First-principles data

transition-state theory on HSE06-D3(BJ)//r²SCAN+rVV10 predicts that MoO2Cl2 adsorbed on a full inhibitor layer of phenol (bound by phenol + OH* → C6H5O* + H2O; 4.1 per nm²), less one molecule per cell, on amorphous SiO₂ with 4.1 OH/nm² (1.45 nm² cell) (remark: not checked against measurements; one patch of a glass that a learned potential made; the slab has a lower form; with estimated vibrations) has a log10 of the first-order rate constant for molecular desorption in s⁻¹ at 250 °C of 11.4 and a log10 of the first-order rate constant for molecular desorption in s⁻¹ at 400 °C of 12.5.
transition-state theory on rev-vdW-DF2//r²SCAN+rVV10 gives Mo(CO)6 adsorbed on a full inhibitor layer of octylphosphonic acid (bound by OctPO3H2 → PC8H18O3* + ½ H2; 5.0 per nm²), less one molecule per cell, on bare (100) face of TiN (1.78 nm² cell) (remark: not checked against measurements; with estimated vibrations) a log10 of the first-order rate constant for molecular desorption in s⁻¹ at 150 °C of 12.5.